Simulation summary

1. prereaction complex for gas-phase formation of Mo(OOH)Cl4 and HCl from MoCl5 and H2O2 by protonolysis, doublet: r2SCAN-D4//ωB97X-D3(BJ) (remark: not checked against measurements) enthalpy at 298 K relative to the separated reactants -57.2 kJ/mol
2. the product complex of the gas-phase abstraction Nb(CH3)3Cl2 + H → Nb(CH3)3Cl + HCl, doublet: PW6B95-D3(BJ)//ωB97X-D3(BJ) (remark: not checked against measurements) enthalpy at 298 K relative to the separated reactants -51.5 kJ/mol
3. gas-phase ligand-exchange intermediate (reactants In(CH3)3 + BH3, products InH(CH3)2 + BH2CH3), singlet, with both the old and the new bonds: ωB97M-V//ωB97X-D3(BJ) (remark: not checked against measurements) enthalpy at 298 K relative to the separated reactants -115.9 kJ/mol
4. HfI4···HOSiH2OSiH2OH reactant complex on the gas-phase pathway to Hf(OSiH2OSiH2OH)I3 + HI, singlet; path: proton relay through the neighboring OH; second reactant: a molecular model of a pair of neighbouring silanols; surface modeled: silica: ωB97M-V//ωB97X-D3(BJ) (remark: not checked against measurements) enthalpy at 298 K relative to the separated reactants -121.1 kJ/mol
5. product-side complex on the gas-phase ligand-exchange pathway from PtF6 + AlCl3 to PtClF5 + AlCl2F, triplet: PW6B95-D3(BJ)//ωB97X-D3(BJ) (remark: not checked against measurements; strong spin-orbit coupling is left out) enthalpy at 298 K relative to the separated reactants -288.2 kJ/mol
6. the reactant complex of the gas-phase reaction Al(CH3)3 + Si(OCH3)(OSiH3)3 → Al(OSi(OSiH3)3)(CH3)2 + C2H6, singlet; second reactant: a molecular model of a methoxy group; surface modeled: silica: PBE0-D3(BJ)//ωB97X-D3(BJ) (remark: not checked against measurements) enthalpy at 298 K relative to the separated reactants -75.0 kJ/mol
7. reactant complex of the gas-phase oxidative addition Ru(CH3)Cp(CO) + SiH2Cl2 → Ru(SiH2Cl)(CH3)CpCl(CO), singlet: ωB97M-V//ωB97X-D3(BJ) (remark: not checked against measurements) enthalpy at 298 K relative to the separated reactants -176.4 kJ/mol
8. prereaction complex for gas-phase formation of Al(HCOO)(CH3)2 and HCl from Al(CH3)2Cl and HCOOH by protonolysis, singlet: ωB97M-V//ωB97X-D3(BJ) (remark: not checked against measurements) enthalpy at 298 K relative to the separated reactants -111.6 kJ/mol
9. the reactant complex of the gas-phase reaction HfI4 + Si(NH2)(OSiH3)3 → Hf(NHSi(OSiH3)3)I3 + HI, singlet; second reactant: a molecular model of an amino group on oxide; surface modeled: silicon oxynitride: ωB97M-V//ωB97X-D3(BJ) (remark: not checked against measurements) enthalpy at 298 K relative to the separated reactants -128.3 kJ/mol
10. reactant complex of the gas-phase abstraction Ir(acac)(cod) + H → Ir(cyclo[CH2CH2CHCHCH2CHCHCH])(acac) + H2, doublet; acac: acetylacetonate, cod: 1,5-cyclooctadiene: PBE0-D3(BJ)//ωB97X-D3(BJ) (remark: not checked against measurements) enthalpy at 298 K relative to the separated reactants -125.5 kJ/mol
11. reactant complex of the gas-phase ligand exchange Ru(CH3)Cp(CO)2 + AlH3 → RuH(CH3)(CO)2 + AlH2Cp, singlet: r2SCAN-D4//ωB97X-D3(BJ) (remark: not checked against measurements) enthalpy at 298 K relative to the separated reactants -45.2 kJ/mol
12. intermediate of the gas-phase ligand exchange RhCp(CO)2 + Al(CH3)3 → Rh(CH3)(CO)2 + Al(CH3)2Cp, singlet, with both the old and the new bonds, off the path: PW6B95-D3(BJ)//ωB97X-D3(BJ) (remark: not checked against measurements) enthalpy at 298 K relative to the separated reactants 15.8 kJ/mol
13. product complex of the gas-phase reaction Al(CH3CH(CH3)O)(CH3)2 + B(OH)(OSiH3)2 → Al(OB(OSiH3)2)(CH3)2 + CH3CH(CH3)OH, singlet; second reactant: a molecular model of boron's hydroxyl; surface modeled: silica: r2SCAN-D4//ωB97X-D3(BJ) (remark: not checked against measurements) enthalpy at 298 K relative to the separated reactants -139.5 kJ/mol
14. the reactant complex of the gas-phase protolysis MoO2Br2 + (CH3)2NNH2 → MoO2(CH3N(CH3)NH)Br + HBr, singlet: PBE0-D3(BJ)//ωB97X-D3(BJ) (remark: not checked against measurements) enthalpy at 298 K relative to the separated reactants -80.9 kJ/mol
15. the reactant complex of the gas-phase reaction Hf(N(CH3)2)3Cp + cyclo[NHSiH2NHSiH2] → Hf(cyclo[NSiH2NHSiH2])(N(CH3)2)2Cp + HN(CH3)2, singlet; second reactant: a molecular model of a silazane ring of two Si; surface modeled: silicon nitride: PW6B95-D3(BJ)//ωB97X-D3(BJ) (remark: not checked against measurements; a structure keeps a stray imaginary mode) enthalpy at 298 K relative to the separated reactants -57.5 kJ/mol
16. product-side complex on the gas-phase ligand-exchange pathway from TiBr4 + Al(CH3)3 to Ti(CH3)Br3 + Al(CH3)2Br, singlet: ωB97M-V//ωB97X-D3(BJ) (remark: not checked against measurements) enthalpy at 298 K relative to the separated reactants -77.6 kJ/mol
17. prereaction complex for gas-phase formation of Ta(NH2NH)Br4 and HBr from TaBr5 and N2H4 by protonolysis, singlet: ωB97M-V//ωB97X-D3(BJ) (remark: not checked against measurements) enthalpy at 298 K relative to the separated reactants -125.3 kJ/mol
18. the reactant complex of the gas-phase oxidative addition RhCl(CO)2 + SiH2Cl2 → RhH(SiHCl2)Cl(CO)2, singlet: PBE0-D3(BJ)//ωB97X-D3(BJ) (remark: not checked against measurements) enthalpy at 298 K relative to the separated reactants -74.5 kJ/mol
19. the product complex of the gas-phase oxygen transfer Ru(PhEt) + N2O → RuO(PhEt) + N2, triplet; PhEt: ethylbenzene: PBE0-D3(BJ)//ωB97X-D3(BJ) (ωB97X-V for some structures) (remark: not checked against measurements) enthalpy at 298 K relative to the separated reactants -284.0 kJ/mol
20. product-side complex on the gas-phase ligand-exchange pathway from AlF3 + TiCl4 to AlClF2 + TiCl3F, singlet: PW6B95-D3(BJ)//ωB97X-D3(BJ) (remark: not checked against measurements) enthalpy at 298 K relative to the separated reactants -108.4 kJ/mol
21. product complex of the gas-phase abstraction Rh(acac)(cod) + OH → Rh(cyclo[CH2CH2CHCHCH2CHCHCH])(acac) + H2O, doublet; acac: acetylacetonate, cod: 1,5-cyclooctadiene: ωB97M-V//ωB97X-D3(BJ) (remark: not checked against measurements) enthalpy at 298 K relative to the separated reactants -146.6 kJ/mol
22. reactant-side complex (gas-phase ligand exchange, Rh(CH2CHCH2)(CO)2 + Si2H6 → RhH(CO)2 + CH2CHCH2SiH2SiH3), singlet: PW6B95-D3(BJ)//ωB97X-D3(BJ) (remark: not checked against measurements) enthalpy at 298 K relative to the separated reactants -42.8 kJ/mol
23. prereaction complex for the insertion CuCl(g) + SiF2(g) → Cu(SiClF2)(g), singlet: ωB97M-V//ωB97X-D3(BJ) (remark: not checked against measurements) enthalpy at 298 K relative to the separated reactants -133.9 kJ/mol
24. the reactant complex of the gas-phase ligand exchange MoO2(acac)2 + AlH3 → MoH(O)2(acac) + AlH2(acac), singlet; acac: acetylacetonate: PW6B95-D3(BJ)//ωB97X-D3(BJ) (ωB97X-V for some structures) (remark: not checked against measurements) enthalpy at 298 K relative to the separated reactants -119.2 kJ/mol
25. reactant complex of the gas-phase abstraction Ru(C6H6)(chd) + H → Ru(cyclo[CH2CHCHCHCHCH])(C6H6) + H2, doublet; chd: 1,3-cyclohexadiene: PW6B95-D3(BJ)//ωB97X-D3(BJ) (remark: not checked against measurements) enthalpy at 298 K relative to the separated reactants -65.1 kJ/mol
26. gas-phase ligand-exchange intermediate (reactants Al(C2H5)3 + BH3, products AlH(C2H5)2 + BH2CH2CH3), singlet, with both the old and the new bonds: PBE0-D3(BJ)//ωB97X-D3(BJ) (remark: not checked against measurements) enthalpy at 298 K relative to the separated reactants -163.7 kJ/mol
27. intermediate of the gas-phase silylation Ir(Me-amd)(CO)2 + SiH4 → Ir(SiH3)(CO)2 + HMe-amd, singlet, whose only reacting bonds are the old Ir-N and the new Ir-Si; HMe-amd: N,N'-dimethylacetamidine, Me-amd: N,N'-dimethylacetamidinate: PW6B95-D3(BJ)//ωB97X-D3(BJ) (remark: not checked against measurements) enthalpy at 298 K relative to the separated reactants -40.5 kJ/mol
28. intermediate of the gas-phase ligand exchange InCp + AlH3 → InH + AlH2Cp, singlet, with both the old and the new bonds: ωB97M-V//ωB97X-D3(BJ) (remark: not checked against measurements) enthalpy at 298 K relative to the separated reactants -45.7 kJ/mol
29. reactant complex of the gas-phase reaction Hf(CH3)2Cp2 + Si(OH)(OSiH3)3 → Hf(OSi(OSiH3)3)(CH3)2Cp + CpH, singlet; second reactant: a molecular model of a lone silanol; surface modeled: silica: PW6B95-D3(BJ)//ωB97X-D3(BJ) (remark: not checked against measurements) enthalpy at 298 K relative to the separated reactants -34.1 kJ/mol
30. pre-reactive complex for gas-phase ligand exchange between NbCl5 and SiH3N(CH3)2 to give Nb(N(CH3)2)Cl4 and SiH3Cl, singlet: ωB97M-V//ωB97X-D3(BJ) (remark: not checked against measurements) enthalpy at 298 K relative to the separated reactants -79.8 kJ/mol
31. product-side complex on the gas-phase ligand-exchange pathway from IrCl3 + Zn(C2H5)2 to Ir(C2H5)Cl2 + Zn(C2H5)Cl, triplet: PBE0-D3(BJ)//ωB97X-D3(BJ) (remark: not checked against measurements; strong spin-orbit coupling is left out) enthalpy at 298 K relative to the separated reactants -255.8 kJ/mol
32. product complex of the gas-phase ligand exchange Al(CH3CH(CH3)O)(CH3)2 + SiH2Cl2 → Al(CH3CH(CH3)O)(CH3)Cl + SiH2ClCH3, singlet: r2SCAN-D4//ωB97X-D3(BJ) (remark: not checked against measurements) enthalpy at 298 K relative to the separated reactants -122.3 kJ/mol